Calculated properties

Q: What does RPBE//r2SCAN+rVV10 give for the reaction O-SiMe3* + SiH2(NEt2)2 → O-SiH2(NEt2)* + SiMe3(NEt2) (inhibitor's displacement; following O-H* + SiMe3(NMe2) → O-SiMe3* + HNMe2; the grafted Si is bonded to one O of the surface) on silanol-terminated SiO2(101) in the α-cristobalite structure, α_OH = 4.9 OH/nm² (single silanols only) (lateral cell area of 1.63 nm²) (remark: not checked against measurements; a higher saddle may lie on the way)?
A: The activation barrier (from the adsorbed state) is 2.92 eV, the transition-state energy (relative to the separated reactants) is 3.42 eV, the reverse barrier (from the adsorbed products) is 2.88 eV and the overall barrier (largest rise from any state to a later one, desorption included) is 3.42 eV.

Task: estimate the HSE06-D3(BJ)//r2SCAN+rVV10 result for the reaction MoO2Cl2 → MoOCl* + O* + Cl* (in which further bonds part too, opening one of the surface's Si-Si bonds, with one of its O inserted into a bond of the surface) on Cl-passivated Si(100)-2×1 with each dimer atom bonded to one Cl (slab cell with a surface area of 1.18 nm²) (remark: r2SCAN+rVV10 missed its lab check on barriers; a lower path may exist; a structure isn't fully relaxed; its electronic state is in doubt; other bonds change too; the saddle may be that of another motion).
Answer: activation barrier (from the adsorbed state) 1.06 eV, transition-state energy (relative to the separated reactants) 0.65 eV and largest barrier from a minimum on the path itself 1.56 eV